vdW-DF3-opt2 gives TlF (P4/nmm) (remark: without LO-TO splitting) a maximum zone-center phonon frequency (no LO-TO splitting) of 209 cm^-1.